{"formula": "La2Ir2Al3", "sg": "C2/m", "xc": "r²SCAN", "spectral extent of optical hyperbolicity [eV]": 0.00, "absorptive part ε_2 of the interband dielectric function averaged from 800 to 2500 nm": 33}
{"formula": "YNi5Sn2", "sg": "Immm", "xc": "r²SCAN", "spectral extent of optical hyperbolicity [eV]": 0.00, "absorptive part ε_2 of the interband dielectric function averaged from 800 to 2500 nm": 46}
{"formula": "CsTl2Br4", "sg": "Cmcm", "xc": "r²SCAN+rVV10", "spectral extent of optical hyperbolicity [eV]": 0.31, "absorptive part ε_2 of the interband dielectric function averaged from 800 to 2500 nm": 3.0}
{"formula": "LaPd5", "sg": "P6/mmm", "xc": "r²SCAN", "spectral extent of optical hyperbolicity [eV]": 0.00, "absorptive part ε_2 of the interband dielectric function averaged from 800 to 2500 nm": 31}
{"formula": "Ca2AuTe", "sg": "Cmcm", "xc": "r²SCAN+rVV10", "spectral extent of optical hyperbolicity [eV]": 0.71, "absorptive part ε_2 of the interband dielectric function averaged from 800 to 2500 nm": 2.1}
{"formula": "Y2NiRhAl4", "sg": "Amm2", "xc": "r²SCAN", "spectral extent of optical hyperbolicity [eV]": 0.00, "absorptive part ε_2 of the interband dielectric function averaged from 800 to 2500 nm": 30}
{"formula": "La3ZrIn12", "sg": "P4/mmm", "xc": "r²SCAN", "spectral extent of optical hyperbolicity [eV]": 0.00, "absorptive part ε_2 of the interband dielectric function averaged from 800 to 2500 nm": 40}
{"formula": "Mo4Rh5Zn", "sg": "P4/mmm", "xc": "r²SCAN", "spectral extent of optical hyperbolicity [eV]": 0.00, "absorptive part ε_2 of the interband dielectric function averaged from 800 to 2500 nm": 42}